Computed values

Calculations on cubic Laves phase SrRh₂ with DFT-r2SCAN yield a largest local moment of 0.29 Bohr magnetons, a net magnetization of 0.11 T, a spin polarization ratio at the Fermi energy (absolute value) of 34 % and a min(E_non-FM) − E_FM of 9 meV per magnetic atom.
Calculations on GeMoO₄ (space group I4₁md) with r2SCAN+U yield a largest local moment of 1.13 Bohr magnetons, a net magnetization of 0.37 T and a min(E_non-FM) − E_FM of 11 meV per magnetic atom.
With r2SCAN+U, we obtain for V₂SiO₄ (space group Fd3̄m) a largest local moment of 2.14 Bohr magnetons, a net magnetization of 0.00 T and a min(E_non-FM) − E_FM of -350 meV per magnetic atom.
Calculations on SrCrN2 (space group P21/c) with PBE0 yield a largest local moment of 1.42 Bohr magnetons, a net magnetization of 0.00 T and a min(E_non-FM) − E_FM of -118 meV per magnetic atom.